Computed values

a free-standing (110) film of 8 cation layers cut from monoclinic (P21/c) Hf0.5Zr0.5O2, Hf and Zr in alternate planes, with 3 × (O replaced by NH) on each face per 38 Å² cell; one-shot HSE06 on r2SCAN+rVV10 orbitals and geometries (remark: not checked against measurements; sensitive to the arrangement of H; the k-mesh can miss a band edge); energy from the valence band maximum to the vacuum level (average of both surfaces) 5.70 eV; mean of the top- and bottom-surface EAs 1.14 eV; calculated band gap Eg (counting any surface states) 4.55 eV
slab model of the monoclinic HfO2 (111) surface (P21/c, free-standing, 5 cation layers), εxx = εyy = -1.5%, clean slab; r2SCAN+rVV10 (remark: not checked against measurements; the k-mesh can miss a band edge); energy from the valence band maximum to the vacuum level (average of both surfaces) 7.29 eV; mean of the top- and bottom-surface EAs 2.71 eV; calculated band gap Eg (counting any surface states) 4.58 eV